DFT results

Compound; Space group; Theory; net magnetization [μ_B/atom]
S5TeV2Zr; P3m1, #156; PBEsol+SOC; 0.17